First-principles data

formula & case & functional & remark & E_ads of the molecule (negative = bound) [eV] \\
\hline
clean W(110) surface & AlCl3 adsorbed on a full inhibitor layer of aniline (bound by aniline → C6H6N* + ½ H2; 2.0 per nm²), less one molecule per cell,, 1.48 nm² cell & r2SCAN+rVV10 & not checked against measurements & -3.09 \\
amorphous SiO2 with 4.1 OH per nm² & HfCl4 adsorbed on a full inhibitor layer of bis(dimethylamino)dimethylsilane (bound by SiMe2(NMe2)2 + H* → SiC4H12N* + C2H7N; 2.1 per nm²), 1.45 nm² cell & optB88-vdW//r2SCAN+rVV10 & not checked against measurements; one patch of a glass that a learned potential made; the slab has a lower form & -1.00 \\
amorphous Al2O3 with 7.2×10¹⁴ OH/cm² & MoO2Cl2 adsorbed on a full inhibitor layer of 2,2,6,6-tetramethyl-3,5-heptanedione (enol) (bound by Hthd + OH* → C11H19O2* + H2O; 1.8 per nm²), less one molecule per cell,, 1.11 nm² cell & r2SCAN+rVV10 & not checked against measurements; one patch of a glass that a learned potential made; the slab has a lower form & -1.66 \\
amorphous Si3N4 with 4.3×10¹⁴ cm⁻² NH2 and 4.3×10¹⁴ cm⁻² NH & hexafluoroacetylacetone (enol) adsorbed, 1.16 nm² cell & optB88-vdW//r2SCAN+rVV10 & not checked against measurements; one patch of a glass that a learned potential made; the slab has a lower form & -0.96 \\
clean Ru(0001) surface & RuO4 adsorbed on a full inhibitor layer of trimethoxy(propyl)silane (bound by Si(nPr)(OMe)3 → SiC6H15O3* + ½ H2; 1.9 per nm²), less one molecule per cell,, 1.57 nm² cell & r2SCAN+rVV10 & not checked against measurements & -4.78 \\
bare TiN(100) slab & bis(tert-butylimido)bis(dimethylamido)molybdenum adsorbed on a full inhibitor layer of pyridine (bound by pyridine → C5H4N* + ½ H2; 4.5 per nm²), less one molecule per cell,, 1.78 nm² cell & r2SCAN+rVV10 & not checked against measurements & -0.73 \\
amorphous HfO2 with 6.7×10¹⁴ OH/cm² & PCl3 adsorbed, 1.19 nm² cell & ωB97M-V//r2SCAN+rVV10 & not checked against measurements; one patch of a glass that a learned potential made & -0.87 \\
amorphous TiO2 with 4.1×10¹⁴ OH/cm² & tris(acetylacetonato)ruthenium adsorbed, 1.46 nm² cell & HSE06-D3(BJ)//r2SCAN+rVV10 & not checked against measurements; a lower, reacted state exists; one patch of a glass that a learned potential made & -1.70 \\
clean Mo(110) surface & HfCl4 adsorbed on a full inhibitor layer of pyridine (bound by pyridine → C5H4N* + ½ H2; 4.6 per nm²), less one molecule per cell,, 1.54 nm² cell & optB88-vdW//r2SCAN+rVV10 & not checked against measurements; the inhibitors move aside, over an unknown barrier & -1.33 \\